First-principles data

At the PBEsol (partly with r2SCAN force constants) + T-matrix and Boltzmann transport level, a B interstitial defect (B$_{i}$) in Ge (charge +1, no free-carrier scattering) (remark: the same calculation in r2SCAN missed its lab check on dopants that give free carriers; from a small supercell, whose images affect the defect strongly; the host's gap nearly or wholly closes in this functional; the force constants are rough) shows a lattice thermal conductivity at 300 K (1e17 defects/cm³) of 49.9 W/(m K), a lattice thermal conductivity at 300 K (1e18 defects/cm³) of 49.6 W/(m K), a lattice thermal conductivity at 300 K (1e19 defects/cm³) of 46.8 W/(m K), a lattice thermal conductivity at 300 K (1e20 defects/cm³) of 35.4 W/(m K) and a lattice thermal conductivity at 300 K (1e21 defects/cm³) of 21.1 W/(m K).

According to RPBE//rev-vdW-DF2, Ru(EtCp)2 adsorbed on Ru(0001) precovered with 5.0 H per nm² (1.59 nm² cell) (remark: the same calculation in rev-vdW-DF2 missed its lab check on clean surfaces; the search may have missed a lower arrangement of the layer) has an adsorption energy (negative if bound) of 0.60 eV and a change in adsorption energy from the clean surface (positive if weaker) of 0.03 eV.

At the transition-state theory on ωB97M-V//r2SCAN+rVV10 level, the reaction C5H13O2Si* + H* → C3H8 + C2H6O2Si* at a full inhibitor layer of trimethoxy(propyl)silane (bound by Si(nPr)(OMe)3 + H* → SiC5H13O2* + CH4O; 2.5 per nm²) on amorphous HfO2 with 6.7 OH per nm² (1.19 nm² cell) (remark: r2SCAN+rVV10 missed its lab check on layers' densities and losses; one patch of a glass that a learned potential made; with estimated vibrations) shows a log10 of the rate constant of the forward reaction in s⁻¹ (250 °C) of -8.2.

At the DD-RSH-CAM level, a Ta interstitial defect (Ta$_{i}$) in tetragonal GeSi$_3$ (P$\bar{4}$m2) (an ordered alloy) (remark: a lower state may be missing; spin-orbit coupling matters here, and is left out; less sure for a partly filled d or f shell; this method missed its lab check) shows a transition level above valence band (+1/0) of 0.45 eV and a transition level below conduction band (+1/0) of 0.44 eV.